Calculated properties

r²SCAN+rVV10 predicts that sulfur incorporated on the oxygen sublattice (SO) in quadruple perovskite LaRu4Cu3O12 (1 in 24) has a density of electronic states g(E) within roughly 0.4 eV on either side of the Fermi level of 0.721 states/eV per atom.
HSE12 gives lanthanum incorporated on the potassium sublattice (LaK) in MgZn2-type KAg2 (1 in 12) a density of electronic states g(E) within roughly 0.4 eV on either side of the Fermi level of 0.281 states/eV per atom.
DFT (PBEsol) gives Hf3TaO (R-3m) a density of electronic states g(E) within roughly 0.4 eV on either side of the Fermi level of 0.644 states/eV per atom.
mTASK gives Be12Pd (I4/mmm, #139) a density of electronic states g(E) within roughly 0.4 eV on either side of the Fermi level of 0.133 states/eV per atom.
HSE06 hybrid DFT gives Ru5Rh (C2/m, #12) a density of electronic states g(E) within roughly 0.4 eV on either side of the Fermi level of 0.686 states/eV per atom.
r2SCAN meta-GGA gives a neutral vacant tin site (VSn) in ordered Si0.5Sn0.5 (Fmmm, #69) (32-atom cell) a density of electronic states g(E) within roughly 0.4 eV on either side of the Fermi level of 0.202 states/eV per atom.
DFT (PBEsol) gives aluminum incorporated on the lead sublattice (AlPb) in half-Heusler ErAuPb (1 in 8) (remark: doubtful) a density of electronic states g(E) within roughly 0.4 eV on either side of the Fermi level of 2.034 states/eV per atom.
r²SCAN+SOC gives Hf8Zr2C7N (Pm, #6) (middle pair) a density of electronic states g(E) within roughly 0.4 eV on either side of the Fermi level of 0.288 states/eV per atom.
r²SCAN+rVV10 gives WAl3 (Pmm2, #25) a density of electronic states g(E) within roughly 0.4 eV on either side of the Fermi level of 0.312 states/eV per atom.
HSE06 hybrid DFT predicts that BaMo3Te3 (P6_3/m, #176) has a density of electronic states g(E) within roughly 0.4 eV on either side of the Fermi level of 0.336 states/eV per atom.
HSE12 gives Mn2Ga3 (P4/m, #83) a density of electronic states g(E) within roughly 0.4 eV on either side of the Fermi level of 0.324 states/eV per atom, a spin polarisation of the electronic states near the Fermi level of -25.23 % and a maximum local spin moment of 4.030 μ_B.
vdW-DF2 gives bismuth incorporated on the tin sublattice (BiSn) in Au2AgIn2Sn (P-4m2, #115) (1 in 4) a density of electronic states g(E) within roughly 0.4 eV on either side of the Fermi level of 0.354 states/eV per atom.
r²SCAN+D3(BJ)+SOC predicts that gold incorporated on the palladium sublattice (AuPd) (next to 7 Mg, 6 Pd and 1 Sn) in Mg5Pd6Sn (P2/m, #10) (1 in 12) has a density of electronic states g(E) within roughly 0.4 eV on either side of the Fermi level of 0.355 states/eV per atom.
r²SCAN-L predicts that a neutral C interstitial in Ca3Ga4Al2 (C2/m) (27-atom cell) has a density of electronic states g(E) within roughly 0.4 eV on either side of the Fermi level of 0.370 states/eV per atom.
r2SCAN meta-GGA gives Y2Co2Zn (P4/mbm, #127) a density of electronic states g(E) within roughly 0.4 eV on either side of the Fermi level of 0.889 states/eV per atom.
DFT (PBEsol) predicts that Pt3TeS2Se3 (P3m1, #156) (remark: doubtful) has a density of electronic states g(E) within roughly 0.4 eV on either side of the Fermi level of 0.279 states/eV per atom.
r2SCAN meta-GGA predicts that selenium incorporated on the phosphorus sublattice (SeP) in MnFe4B2P (Fmmm, #69) (1 in 4) has a density of electronic states g(E) within roughly 0.4 eV on either side of the Fermi level of 0.528 states/eV per atom, a spin polarisation of the electronic states near the Fermi level of -23.20 %, a total spin magnetic moment of the cell of 45.59 μ_B and a maximum local spin moment of 2.885 μ_B.
r²SCAN+SOC predicts that a neutral vacant aluminum site (VAl) (next to 6 Al, 4 Ti and 2 Zr) in ZrTi2Al5 (C2/m, #12) (32-atom cell) has a density of electronic states g(E) within roughly 0.4 eV on either side of the Fermi level of 0.522 states/eV per atom.
r²SCAN+rVV10 predicts that Bi substituting for Ti in Ti6N2O (P-31m) (5.56% Bi) has a density of electronic states g(E) within roughly 0.4 eV on either side of the Fermi level of 0.543 states/eV per atom.
SG4 gives ZrIr5P (P4/mmm, #123) a density of electronic states g(E) within roughly 0.4 eV on either side of the Fermi level of 0.607 states/eV per atom.
DFT-LDA predicts that Fe13Ge3 (Pm-3m, #221) has a density of electronic states g(E) within roughly 0.4 eV on either side of the Fermi level of 1.087 states/eV per atom, a spin polarisation of the electronic states near the Fermi level of 10.27 % and a maximum local spin moment of 2.349 μ_B.
r²SCAN+rVV10 predicts that D019 WCo3 has a density of electronic states g(E) within roughly 0.4 eV on either side of the Fermi level of 0.598 states/eV per atom, a spin polarisation of the electronic states near the Fermi level of -1.46 % and a maximum local spin moment of 0.753 μ_B.
BEEF-vdW gives a neutral vacant cobalt site (VCo) (site 2 of 2) in NbWCo6 (P-6m2, #187) (24-atom cell) a density of electronic states g(E) within roughly 0.4 eV on either side of the Fermi level of 0.951 states/eV per atom, a spin polarisation of the electronic states near the Fermi level of -12.84 % and a maximum local spin moment of 0.440 μ_B.
r²SCAN+SOC gives calcium incorporated on the tin sublattice (CaSn) in RuSn2 (I4/mcm, #140) (1 in 16) a density of electronic states g(E) within roughly 0.4 eV on either side of the Fermi level of 0.619 states/eV per atom.
r2SCAN meta-GGA predicts that W3Al4 (I4/mmm, #139) has a density of electronic states g(E) within roughly 0.4 eV on either side of the Fermi level of 0.587 states/eV per atom.
mTASK gives a neutral vacant palladium site (VPd) (site 2 of 4) in NbPd9Al2 (P4/mmm, #123) (48-atom cell) a density of electronic states g(E) within roughly 0.4 eV on either side of the Fermi level of 0.350 states/eV per atom.
r2SCAN meta-GGA gives L12 CrNi3 a density of electronic states g(E) within roughly 0.4 eV on either side of the Fermi level of 1.157 states/eV per atom, a spin polarisation of the electronic states near the Fermi level of 64.61 % and a maximum local spin moment of 2.630 μ_B.
WC predicts that Fe8CoPt5Ni2 (P-1, #2) (far pair) has a density of electronic states g(E) within roughly 0.4 eV on either side of the Fermi level of 0.810 states/eV per atom, a spin polarisation of the electronic states near the Fermi level of -49.38 %, a total spin magnetic moment of the cell of 55.65 μ_B and a maximum local spin moment of 2.939 μ_B.
TM predicts that Nb2Fe3Co (R-3m) has a density of electronic states g(E) within roughly 0.4 eV on either side of the Fermi level of 1.207 states/eV per atom, a spin polarisation of the electronic states near the Fermi level of -5.77 % and a maximum local spin moment of 1.392 μ_B.
r²SCAN+SOC predicts that yttrium incorporated on the indium sublattice (YIn) (6-fold site) in Ni2In3 (P-3m1, #164) (1 in 18) has a density of electronic states g(E) within roughly 0.4 eV on either side of the Fermi level of 0.340 states/eV per atom.
DFT (PBEsol) gives a neutral vacant yttrium site (VY) in CaYZn4 (Immm, #71) (24-atom cell) a density of electronic states g(E) within roughly 0.4 eV on either side of the Fermi level of 0.646 states/eV per atom.
DFT (PBEsol) gives a neutral aluminum antisite on the germanium site (AlGe) in Y3Al4Ge2 (P31m, #157) (27-atom cell) (remark: doubtful: the average over energy may be far from the value at the Fermi level itself, and can even change the other way) a density of electronic states g(E) within roughly 0.4 eV on either side of the Fermi level of 0.436 states/eV per atom.